Within r2SCAN, La2CF [R3m] is found to have an absorption of a small sphere in water (400 to 700 nm) of 12 μm²/μm³ and an absorption of a small sphere in water (700 to 1350 nm) of 11 μm²/μm³.
Within r2SCAN, Pd4Cu3Sb2 [#12] is found to have an electrons per atom (filled shells, Pd 4d) of 9.4, a band centre from the Fermi level (filled shells, Pd 4d) of -3.29 eV, an electrons per atom (filled shells, Cu 3d) of 9.8, a band centre from the Fermi level (filled shells, Cu 3d) of -2.82 eV, an electrons per atom (filled shells, Sb 5s) of 1.6 and a band centre from the Fermi level (filled shells, Sb 5s) of -10.24 eV.
Within r2SCAN, HfCo4Pd [#216] is found to have an electrons per atom (filled shells, Hf 5d) of 3.2, a band centre from the Fermi level (filled shells, Hf 5d) of -2.85 eV, an electrons per atom (filled shells, Co 3d) of 7.7, a band centre from the Fermi level (filled shells, Co 3d) of -2.89 eV, an electrons per atom (filled shells, Pd 4d) of 9.3 and a band centre from the Fermi level (filled shells, Pd 4d) of -3.39 eV.
CeFeBr6 [#162] was studied in r2SCAN+U+rVV10, where its volume equals 32 Å³ per atom.